First-principles data

With r2SCAN+rVV10, we obtain for tetragonal sodium bismuth sulfide in I4_1/amd, #141 a formation energy of -0.87 eV/atom. With r2SCAN+rVV10, we obtain for tetragonal BaSnGeH in P4/nmm, #129 a formation energy of -0.47 eV/atom.